monoclinic intermetallic La2RhGa (space group P2_1/m) / PBEsol / energy of formation: -0.63 eV/atom